a-InGaZnO (In:Ga:Zn = 3:1:1), O atom (neighbours Ga at 1.92 Å (which has 3 O), Zn at 1.96 Å (4 O), In at 2.06 Å (5 O), In at 2.31 Å (5 O); 2.42 Å from the defect) at an O vacancy with one H 2.9 Å away (charge 0; as H on metal; the missing O was bonded to 2 In, 1 Ga and 1 Zn; the metals nearest to the vacant site are Ga at 1.6 Å, In at 2.2 Å, In at 2.3 Å, Zn at 2.4 Å and Ga at 3.2 Å) | DFT-r2SCAN (remark: a learned potential made the glass; the structure isn't a minimum in HSE06; it may ionize in a larger cell; this form is never the stable one in HSE06) | s-orbital spin population in the atom's PAW sphere: 0.007 electrons | p contribution to the atom's net spin in its projector augmented-wave (PAW) sphere: 0.068 electrons
a-InGaZnO₄ (low density, 4.75 g/cc), O atom (neighbours Ga at 1.91 Å (which has 4 O), Zn at 2.02 Å (4 O), In at 2.18 Å (4 O), In at 2.21 Å (5 O); 3.13 Å from the defect) at an O vacancy with one H 3.1 Å away (charge 0; as H on metal; the missing O was bonded to 1 In, 1 Ga and 1 Zn; the metals nearest to the vacant site are In at 1.7 Å, Zn at 2.2 Å, Zn at 3.2 Å, In at 3.4 Å and Ga at 3.4 Å) | LAK on r2SCAN geometries (remark: a learned potential made the glass; this form is never the stable one in HSE06) | s-orbital spin population in the atom's PAW sphere: 0.007 electrons | p contribution to the atom's net spin in its projector augmented-wave (PAW) sphere: 0.059 electrons
amorphous InZnO_x (In/Zn = 2/1), In atom (neighbours O at 2.01, 2.07, 2.11 and 2.44 Å; H at 1.82 Å; nearest metal Zn at 2.97 Å; 1.82 Å from the defect) at an O vacancy holding one H (charge 0; as H on metal; the missing O was bonded to 3 In; nearest metals In at 2.1 Å, In at 2.2 Å, In at 2.8 Å, In at 2.9 Å and In at 3.5 Å) | HSE06 on r2SCAN geometries (remark: a learned potential made the glass; the structure isn't a minimum in HSE06; this form is never the stable one in HSE06) | s-orbital spin population in the atom's PAW sphere: 0.002 electrons | p contribution to the atom's net spin in its projector augmented-wave (PAW) sphere: 0.003 electrons | nd↑ − nd↓ in the atom's PAW sphere: 0.001 electrons
amorphous Ga2O3, O atom (neighbours Ga at 1.87 Å (which has 5 O), Ga at 1.90 Å (5 O), Ga at 2.09 Å (4 O), Ga at 2.11 Å (5 O); 2.28 Å from the defect) at an O vacancy holding one H (charge 0; as H on metal; the missing O was bonded to 3 Ga; nearest metals Ga at 1.6 Å, Ga at 1.8 Å, Ga at 2.3 Å, Ga at 3.3 Å and Ga at 3.7 Å) | HSE06 on r2SCAN geometries (remark: a learned potential made the glass; this form is never the stable one in HSE06) | s-orbital spin population in the atom's PAW sphere: 0.013 electrons | p contribution to the atom's net spin in its projector augmented-wave (PAW) sphere: 0.055 electrons